First-principles data

According to r2SCAN meta-GGA, hcp-Ru STGB (112̄1)[11̄00] with Sn solute (on a Ru site at a distance of 1.9 Å from the grain boundary plane, 1 solute atom per 0.84 nm² of boundary) (remark: this method missed its lab check) has an impurity segregation energy with respect to the substitutional position in bulk Ru (negative = attractive) of -0.31 eV.